{"formula": "boron arsenide", "case": "interstitial Na (Na_i) diffusion, zinc-blende, charge state +1", "xc": "DFT-r2SCAN", "remark": "this method missed its lab check", "migration barrier (in all three dimensions) [eV]": 1.98}
{"formula": "triclinic magnesium pyroborate", "case": "C_O, site 2i at 0.06 0.86 0.3", "xc": "r2SCAN with HSE06 band edges", "remark": "further charges may be stable", "transition level above valence band (+4/+2) [eV]": 1.18, "transition level below conduction band (+4/+2) [eV]": 5.99, "transition level above valence band (+2/+1) [eV]": 1.91, "transition level below conduction band (+2/+1) [eV]": 5.27, "transition level above valence band (+1/0) [eV]": 2.12, "transition level below conduction band (+1/0) [eV]": 5.06}
{"formula": "cubic potassium cesium antimonide", "case": "Sn_Sb, in the growth that favours it most", "xc": "r2SCAN+rVV10 with HSE06 band edges", "formation energy with Fermi level in mid gap [eV]": 0.42}
{"formula": "Zn8TeSe7", "sg": "F-43m", "case": "neutral Te vacancy, Te-rich", "xc": "DFT-r2SCAN", "formation energy [eV]": 3.11}
{"formula": "arsenopyrite-type rhodium diphosphide", "case": "N_P, site 4e at 0.17 0.12 0.81, in the growth that favours it most", "xc": "r2SCAN with HSE06 band edges", "formation energy with Fermi level in mid gap [eV]": 2.69}
{"formula": "(11-1) ordered ZnSiSb0.5As1.5 surface", "sg": "#5", "case": "top layer ZnSiSbAs, then ZnAs, from the bulk band edges", "xc": "DFT-HSE06", "ionization potential [eV]": 5.20}
{"formula": "Ba6Sn2NF", "sg": "Fm-3m", "case": "(110) surface, ending in 2 Ba over Ba2Sn2NF", "xc": "r2SCAN+rVV10", "outer atoms move out from slab middle (Ba) [Å]": -0.17}
{"formula": "yttrium(III) carbonate", "sg": "#199", "case": "Co_Y, in the growth that favours it most", "xc": "r2SCAN with HSE06 band edges", "remark": "further charges may be stable", "formation energy with Fermi level at valence band top (charge -2) [eV]": 10.74}
{"formula": "2H-tungsten diselenide", "case": "Ta_W-Cl_Se complex", "xc": "DFT-HSE06", "remark": "shallow levels aren't counted", "only stable charge [e]": 0}
{"formula": "(01-18) Al2 B2 O7 Sr1 surface", "sg": "#167", "case": "top layer O, then Al", "xc": "DFT-r2SCAN", "outer atoms move out from slab middle (O) [Å]": 0.13}
{"formula": "α-Mg3Bi2", "sg": "P-3m1", "case": "Bi vacancy, in the growth that favours it most", "xc": "r2SCAN+rVV10 with HSE06 band edges", "remark": "further charges may be stable", "formation energy with Fermi level in mid gap [eV]": 1.32}
{"formula": "(114) Ag1 As2 In3 S2 surface", "sg": "#115", "case": "top layer Ag1 As2 In3 S2, then Ag1 As2 In3 S2, from the bulk band edges", "xc": "DFT-HSE06", "electron affinity [eV]": 4.91}